Relaxed structures from a DFT study of Si on Hf's site next to a vacancy of O in HfZrO4 (Pc); polar orthorhombic phase, Hf and Zr in alternate (001) planes, at a 3-fold site of O

They can include metastable forms, forms that only their symmetry keeps from distorting, and reference structures, such as a clean host or a free molecule. Many lattices were held, and may come from another functional. Learned potentials proposed many of the starting structures, and made any amorphous part.

A supercell with the defect (15 Hf, 63 O, 1 Si and 16 Zr atoms), relaxed in r2SCAN:
95
Lattice="10.5309 0 -0.0159 -0.0154 5.0511 10.1562 5.2654 -10.1022 -0.008" pbc="T T T"
Hf 5.426 -8.928 0.007
Hf 10.716 -8.897 -0.004
Hf 8.062 -6.214 0.023
Hf 13.391 -6.247 -0.021
Hf 5.448 -3.834 0.029
Hf 10.688 -3.848 -0.014
Hf 2.811 -1.161 0.015
Hf 8.062 -1.154 0.011
O 11.968 -5.24 1.236
O 4.066 -4.864 1.248
O 6.663 -0.154 1.217
O 4.051 0.214 1.219
O 6.71 -5.219 1.292
O 9.342 -4.848 1.253
O 1.421 -0.203 1.27
O 9.332 0.163 1.257
O 13.888 -7.247 1.742
O 5.968 -7.929 1.799
O 11.221 -7.915 1.764
O 5.973 -2.878 1.842
O 11.222 -2.884 1.784
O 3.343 -2.2 1.759
O 8.581 -2.189 1.78
O 8.632 -7.202 1.868
Zr 10.451 -6.194 2.436
Zr 5.087 -6.252 2.526
Zr 13.02 -3.849 2.515
Zr 10.361 -1.179 2.53
Zr 2.487 1.164 2.521
Zr 7.737 -3.85 2.579
Zr 5.129 -1.113 2.59
Zr 7.685 1.175 2.627
O 6.658 -0.392 3.726
O 3.718 0.027 3.686
O 6.456 -5.253 3.828
O 11.707 -5.221 3.802
O 9.13 -5.068 3.808
O 3.828 -4.874 3.811
O 1.177 -0.182 3.831
O 9.162 0.205 3.836
O 12.47 -7.805 4.211
O 12.419 -2.855 4.337
O 9.754 -2.264 4.299
O 7.229 -7.923 4.366
O 15.116 -7.226 4.359
O 4.54 -2.219 4.378
O 7.216 -2.969 4.453
Hf 13.314 -6.255 5.046
Hf 2.788 -1.172 5.031
Hf 7.949 -6.183 5.069
Hf 5.409 -3.88 5.08
Hf 10.685 -3.888 5.069
Hf 8.03 -1.151 5.061
Hf 10.691 1.165 5.064
Si 4.644 1.846 5.719
O 11.95 -5.236 6.332
O 9.294 -4.906 6.331
O 14.576 -4.846 6.342
O 11.93 -0.208 6.333
O 9.317 0.179 6.336
O 4.036 0.342 6.26
O 6.67 -5.275 6.366
O 6.733 -0.295 6.443
O 3.429 2.742 6.763
O 5.924 -2.912 6.921
O 11.218 -2.892 6.862
O 8.613 -2.206 6.903
O 3.336 -2.081 6.879
O 0.699 2.186 6.898
O 5.849 2.178 6.862
O 8.554 2.86 6.863
Zr 15.59 -6.232 7.613
Zr 7.702 -3.843 7.62
Zr 13.03 -3.812 7.581
Zr 10.339 -1.201 7.614
Zr 5.146 -1.139 7.573
Zr 7.701 1.141 7.584
Zr 10.411 -6.114 7.688
Zr 2.376 1.118 7.67
O 6.461 -5.234 8.901
O 11.764 -5.176 8.877
O 9.114 -4.852 8.869
O 14.357 -4.853 8.886
O 6.453 -0.163 8.946
O 11.715 -0.17 8.891
O 3.846 0.193 8.865
O 9.073 0.194 8.887
O 12.425 -2.816 9.379
O 4.553 -2.193 9.405
O 1.882 2.212 9.422
O 7.122 2.246 9.384
O 4.52 2.883 9.412
O 9.775 2.865 9.421
O 7.18 -2.86 9.461
O 9.795 -2.157 9.464

A supercell with the defect (15 Hf, 63 O, 1 Si and 16 Zr atoms), relaxed in HSE06:
95
Lattice="10.5309 0 -0.0159 -0.0154 5.0511 10.1562 5.2654 -10.1022 -0.008" pbc="T T T"
Hf 5.426 -8.925 0.014
Hf 10.716 -8.893 0.006
Hf 13.393 -6.257 -0.011
Hf 8.062 -6.222 0.033
Hf 5.447 -3.825 0.041
Hf 10.688 -3.84 -0.009
Hf 2.811 -1.168 0.023
Hf 8.062 -1.16 0.02
O 11.981 -5.231 1.243
O 6.677 -0.14 1.221
O 4.065 0.202 1.225
O 6.725 -5.209 1.301
O 4.08 -4.877 1.254
O 9.36 -4.862 1.253
O 1.436 -0.191 1.275
O 9.348 0.145 1.259
O 11.239 -7.896 1.747
O 13.91 -7.266 1.727
O 3.355 -2.215 1.747
O 5.986 -7.913 1.784
O 5.985 -2.864 1.832
O 11.235 -2.868 1.769
O 8.594 -2.206 1.77
O 8.651 -7.219 1.856
Zr 10.457 -6.189 2.438
Zr 5.088 -6.257 2.534
Zr 13.019 -3.844 2.522
Zr 10.36 -1.184 2.539
Zr 2.487 1.165 2.528
Zr 7.734 -3.851 2.586
Zr 5.129 -1.114 2.6
Zr 7.686 1.179 2.634
O 6.653 -0.379 3.728
O 3.704 0.012 3.682
O 6.444 -5.245 3.834
O 11.689 -5.199 3.8
O 9.111 -5.085 3.802
O 3.814 -4.884 3.811
O 1.164 -0.17 3.831
O 9.15 0.198 3.839
O 12.464 -7.774 4.179
O 15.111 -7.236 4.345
O 12.411 -2.841 4.319
O 9.745 -2.273 4.284
O 7.225 -7.915 4.352
O 7.205 -2.959 4.435
O 4.533 -2.228 4.36
Hf 2.785 -1.177 5.037
Hf 13.315 -6.257 5.053
Hf 7.941 -6.186 5.076
Hf 5.407 -3.872 5.09
Hf 10.683 -3.88 5.079
Hf 8.023 -1.151 5.067
Hf 10.687 1.167 5.072
Si 4.639 1.843 5.729
O 11.959 -5.225 6.337
O 9.304 -4.918 6.331
O 14.587 -4.855 6.35
O 11.938 -0.199 6.337
O 9.324 0.167 6.341
O 4.043 0.338 6.274
O 6.679 -5.262 6.372
O 6.744 -0.295 6.463
O 11.232 -2.876 6.848
O 3.429 2.733 6.762
O 8.56 2.844 6.85
O 5.937 -2.897 6.908
O 8.626 -2.225 6.886
O 3.35 -2.099 6.863
O 0.707 2.199 6.886
O 5.849 2.189 6.859
Zr 15.589 -6.235 7.62
Zr 7.7 -3.838 7.628
Zr 13.027 -3.814 7.588
Zr 10.334 -1.206 7.62
Zr 5.143 -1.141 7.584
Zr 7.697 1.142 7.598
Zr 10.404 -6.116 7.694
Zr 2.371 1.117 7.678
O 6.443 -5.221 8.902
O 11.745 -5.165 8.876
O 9.096 -4.867 8.867
O 14.34 -4.868 8.887
O 11.692 -0.154 8.888
O 3.823 0.173 8.866
O 9.053 0.176 8.888
O 6.433 -0.15 8.953
O 7.173 -2.849 9.444
O 12.419 -2.805 9.361
O 4.546 -2.206 9.389
O 9.786 -2.172 9.445
O 1.874 2.221 9.408
O 7.116 2.254 9.376
O 4.513 2.874 9.401
O 9.766 2.852 9.404

A supercell with the defect (15 Hf, 63 O, 1 Si and 16 Zr atoms), relaxed in PBEsol:
95
Lattice="10.5309 0 -0.0159 -0.0154 5.0511 10.1562 5.2654 -10.1022 -0.008" pbc="T T T"
Hf 5.427 -8.929 0.006
Hf 10.716 -8.896 -0.007
Hf 8.062 -6.215 0.024
Hf 5.448 -3.832 0.03
Hf 2.812 -1.161 0.013
Hf 8.063 -1.155 0.01
O 11.969 -5.236 1.239
O 6.662 -0.152 1.223
O 4.051 0.213 1.227
O 6.71 -5.218 1.302
O 4.064 -4.864 1.257
O 9.341 -4.845 1.256
O 1.421 -0.201 1.277
O 9.332 0.162 1.263
O 13.894 -7.252 1.739
O 5.974 -7.925 1.798
O 11.228 -7.909 1.759
O 5.977 -2.874 1.841
O 11.226 -2.881 1.78
O 3.346 -2.202 1.758
O 8.587 -2.191 1.779
O 8.639 -7.206 1.863
Zr 10.451 -6.187 2.426
Zr 5.083 -6.251 2.524
Zr 13.018 -3.85 2.513
Zr 10.361 -1.179 2.528
Zr 2.488 1.164 2.52
Zr 7.735 -3.849 2.58
Zr 5.125 -1.112 2.589
Zr 7.685 1.171 2.622
O 6.658 -0.393 3.726
O 3.723 0.035 3.693
O 6.452 -5.253 3.832
O 11.706 -5.224 3.801
O 9.13 -5.072 3.808
O 3.825 -4.875 3.814
O 1.18 -0.183 3.833
O 9.163 0.205 3.838
O 12.465 -7.809 4.203
O 12.418 -2.859 4.33
O 9.754 -2.262 4.293
O 15.116 -7.225 4.352
O 7.216 -2.972 4.448
O 4.539 -2.217 4.37
O 1.971 2.175 4.373
Hf 13.314 -6.259 5.044
Hf 2.788 -1.174 5.031
Hf 7.943 -6.18 5.072
Hf 5.406 -3.879 5.08
Hf 10.684 -3.889 5.066
Hf 8.032 -1.149 5.06
Hf 10.693 1.165 5.063
Si 4.65 1.838 5.706
O 11.947 -5.238 6.336
O 9.29 -4.906 6.336
O 14.574 -4.847 6.35
O 11.924 -0.211 6.339
O 9.315 0.179 6.341
O 4.028 0.328 6.277
O 6.665 -5.272 6.374
O 6.73 -0.295 6.451
O 3.426 2.744 6.765
O 5.926 -2.907 6.917
O 11.219 -2.891 6.858
O 8.615 -2.209 6.9
O 3.338 -2.09 6.877
O 0.702 2.188 6.895
O 5.854 2.18 6.873
O 8.558 2.855 6.861
Zr 15.584 -6.232 7.611
Zr 7.695 -3.843 7.619
Zr 13.024 -3.817 7.578
Zr 10.334 -1.2 7.611
Zr 5.141 -1.137 7.575
Zr 7.698 1.138 7.589
Zr 10.405 -6.113 7.685
Zr 2.373 1.116 7.667
O 6.458 -5.235 8.904
O 11.762 -5.179 8.879
O 9.11 -4.85 8.871
O 14.354 -4.853 8.889
O 11.714 -0.172 8.892
O 3.845 0.194 8.872
O 9.072 0.192 8.889
O 6.452 -0.165 8.951
O 12.425 -2.82 9.372
O 4.555 -2.191 9.4
O 1.882 2.21 9.416
O 7.127 2.24 9.385
O 4.522 2.888 9.41
O 9.775 2.867 9.415
O 7.181 -2.863 9.455
O 9.795 -2.154 9.458
Hf 13.377 -1.197 10.133
Hf 10.675 1.204 10.137

A supercell with the defect (15 Hf, 63 O, 1 Si and 16 Zr atoms), relaxed in RPBE:
95
Lattice="10.5309 0 -0.0159 -0.0154 5.0511 10.1562 5.2654 -10.1022 -0.008" pbc="T T T"
Hf 5.428 -8.931 0.001
Hf 10.719 -8.899 -0.013
Hf 8.062 -6.213 0.013
Hf 5.451 -3.837 0.018
Hf 2.811 -1.16 0.006
Hf 8.064 -1.153 0.004
O 11.954 -5.248 1.231
O 4.05 -4.851 1.246
O 6.65 -0.166 1.221
O 4.037 0.224 1.219
O 6.692 -5.233 1.287
O 9.322 -4.833 1.253
O 1.407 -0.216 1.269
O 9.314 0.179 1.26
O 5.956 -7.944 1.824
O 11.201 -7.932 1.793
O 13.864 -7.233 1.77
O 11.212 -2.896 1.804
O 3.334 -2.186 1.784
O 8.572 -2.181 1.799
O 8.616 -7.19 1.893
O 5.964 -2.888 1.858
Zr 10.441 -6.194 2.426
Zr 5.079 -6.252 2.514
Zr 13.017 -3.852 2.508
Zr 10.356 -1.176 2.52
Zr 2.491 1.158 2.514
Zr 7.731 -3.857 2.57
Zr 5.129 -1.106 2.581
Zr 7.674 1.174 2.632
O 6.655 -0.401 3.727
O 3.758 0.072 3.699
O 6.463 -5.271 3.816
O 11.717 -5.254 3.797
O 9.148 -5.059 3.806
O 3.834 -4.867 3.805
O 1.197 -0.201 3.822
O 9.17 0.214 3.829
O 12.445 -7.858 4.26
O 9.775 -2.243 4.315
O 15.12 -7.218 4.368
O 12.441 -2.88 4.355
O 4.56 -2.2 4.389
O 1.985 2.155 4.391
O 7.239 -2.993 4.468
Hf 13.307 -6.271 5.037
Hf 2.801 -1.166 5.021
Hf 7.959 -6.189 5.061
Hf 5.407 -3.888 5.07
Hf 10.689 -3.891 5.058
Hf 8.032 -1.153 5.057
Hf 10.698 1.162 5.056
Si 4.66 1.853 5.68
O 11.94 -5.247 6.33
O 9.282 -4.89 6.33
O 14.563 -4.84 6.339
O 11.923 -0.221 6.33
O 9.309 0.189 6.334
O 4.035 0.347 6.252
O 6.659 -5.289 6.361
O 6.711 -0.287 6.421
O 3.423 2.761 6.782
O 5.914 -2.921 6.938
O 11.205 -2.904 6.884
O 8.6 -2.188 6.933
O 3.326 -2.07 6.898
O 0.692 2.174 6.915
O 5.855 2.18 6.859
O 8.55 2.868 6.883
Zr 15.59 -6.23 7.605
Zr 7.7 -3.848 7.61
Zr 13.027 -3.816 7.569
Zr 10.343 -1.196 7.608
Zr 5.146 -1.134 7.561
Zr 7.701 1.137 7.57
Zr 10.407 -6.111 7.672
Zr 2.386 1.118 7.654
O 6.476 -5.25 8.892
O 11.777 -5.195 8.87
O 9.125 -4.833 8.863
O 14.369 -4.838 8.878
O 6.47 -0.18 8.931
O 11.736 -0.19 8.884
O 3.866 0.211 8.856
O 9.09 0.211 8.878
O 12.443 -2.839 9.394
O 4.574 -2.17 9.426
O 1.903 2.19 9.432
O 7.142 2.223 9.393
O 4.538 2.902 9.422
O 9.795 2.887 9.438
O 7.2 -2.884 9.479
O 9.818 -2.132 9.486
Hf 13.375 -1.191 10.124
Hf 10.677 1.199 10.132
